formula; symmetry; theory; remark; maximum zone-center phonon frequency (no LO-TO splitting) [cm⁻¹]
Ca1 Ge1 Mg1; No. 189; PBEsol; without LO-TO splitting; 286